Within HSE06, missing O atom with F added, near the boundary of amorphous HfO₂ on amorphous InGa₃Zn₂O₈ (distance from interface 1 into the amorphous InGa₃Zn₂O₈: 2.5 Å) (remark: one site in one model; not checked against measurements) is found to have a binding energy of F relative to interstitial F at 5.4 Å into the amorphous InGa₃Zn₂O₈, positive for bound, E_F at the a-InGa₃Zn₂O₈ CBM of 1.54 eV.